According to r2SCAN on HSE06 geometries, a zirconium-on-aluminum substitution paired with a fluorine-on-oxygen substitution (Zr_{Al}–F_{O}) in alpha-Al2O3 (charge -1, spin 1/2, about C1 symmetry, nucleus: O with 4 Al at 1.86 to 1.99 Å, 3.27 Å from the atom with the most spin) (remark: in a test radical the isotropic part was over 25% off the all-electron value) has a ¹⁷O A_iso of -22.9 MHz and an anisotropic part b of the ¹⁷O hyperfine interaction (A∥ = a_iso + 2b) of -2.57 MHz. At the HSE06 on r2SCAN geometries level, Si3Ge (space group P-4m2) in which Mg replaces 2.08% of the Si atoms (7.5×10²⁰ cm⁻³) (chemically ordered alloy, supercell of neutral dopants, mm2 dopant site with 2 Si and 2 Ge nearest neighbors, lattice constants from undoped r2SCAN, SOC not included) (remark: not checked against measurements; its carriers are neither clearly free nor bound; the valence band edge is ill-defined) shows a doping-induced valence-band-edge shift ΔE_v for the lowest split component (minority spin) of -0.565 eV, a lowest E_v sublevel spectral weight (minority spin) of 15 %, a shift due to doping of the second-lowest minority-spin level arising from the splitting of the valence band maximum (VBM) of -0.484 eV, a minority-spin spectral weight of the second-lowest level of the split valence band edge of 17 %, a shift of the third-lowest sublevel of the split valence band maximum upon doping, minority-spin channel of 0.401 eV and a spectral weight of the third-lowest level into which the valence band edge splits, minority spin of 34 %. According to transition-state theory on HSE06-D3(BJ)//r2SCAN+rVV10, the reaction NH3(g) + Cl* → NH2* + HCl(g) (exchange with a surface group; the molecule's H atom bonds to the surface group's Cl atom, and the rest of the molecule stays on the surface) at a surface Ga atom on otherwise bare GaN(10-10) (H* on an N next to the site, 1.32 nm² cell) (remark: not checked against measurements; a higher saddle may lie on the way; the barrier may be largely the molecule's release from another site; the products lie above the transition state) has a log10 r (r in s⁻¹ per free site), from the gas phase at 1 Torr and 700 °C of -3.0, a log10 r (r in s⁻¹ per free site), from the gas phase at 1 Torr and 900 °C of -2.0, a log10 r (r in s⁻¹ per free site), from the gas phase at 1 Torr and 1100 °C of -1.2, a lg(k/s⁻¹), adsorbed state → TS, at 700 °C of -1.0, a lg(k/s⁻¹), adsorbed state → TS, at 900 °C of 1.5 and a lg(k/s⁻¹), adsorbed state → TS, at 1100 °C of 3.3. According to r2SCAN meta-GGA, an interstitial hydrogen atom paired with an interstitial hydrogen atom (H_{i}–H_{i}) in alpha-SnO (charge +2, C1 symmetry, local vibrational mode: the 3rd highest of 6, a bend or wag of H across its bond to O) (remark: the structure may be metastable in r2SCAN) has a deuterium isotope shift of the vibrational frequency in the harmonic approximation (both defect H atoms replaced by D) of -292.9 1/cm and a harmonic frequency ratio r = ω(H,H)/ω(D,D) for the doubly deuterated defect of 1.397. According to ωB97X-D3(BJ), the product complex of the gas-phase protolysis Rh(EtCp)(CO)2 + HBr → RhBr(CO)2 + EtCpH (singlet; EtCpH: 1-ethylcyclopentadiene) has a H–C separation for the bond created by the reaction of 1.10 angstrom and a Mayer bond order of the new H–C bond made by the reaction of 0.92. According to HSE06-D3(BJ)//r2SCAN+rVV10, the etch step *AsH2 + *AsH → *As + AsH3(g) (AsH3 forming from AsH2 and a neighbouring AsH; once the site has reacted with 3 HF) on bare (110)-oriented GaAs substrate (periodic slab with a lateral area of 1.35 nm²) (remark: its k-points omit Γ, so the gap may be too wide; the initial surface may have a lower form; the reference surface relaxed to a lower form) has a calculated thin-slab energy gap before the reaction step, taking surface states into account of 2.13 eV, an E_HOMO (slab, before reaction, vs. vacuum) of -5.53 eV and an energy of the lowest unoccupied state of the initial slab, referenced to vacuum of -3.40 eV. According to HSE06 hybrid DFT, an N vacancy near the interface of SiO2 on the polar faces of Al0.25Ga0.75N (0.7 Å into the Al0.25Ga0.75N from interface 2, the N face, (000-1), of Al0.25Ga0.75N against SiO2, total charge +1, reaction: among the atoms of the N vacancy + H2, a step that breaks Al-H, Ga-H, Ga-H and Si-H and forms Al-H, Ga-H, Ga-H and Si-H) (remark: one path at one site in one model; not checked against measurements) has an energy difference between final and initial states, E_f − E_i of 0.00 eV. At the optB86b-vdW on r2SCAN geometries level, lithium diffusing by the vacancy mechanism in V2N (P-31m) (on the V sublattice, in a pair with one V vacancy) (remark: the same calculation in r2SCAN missed its lab check; a structure wasn't relaxed in its final electronic state) shows a Q at fixed vacancy concentration of 2.47 eV.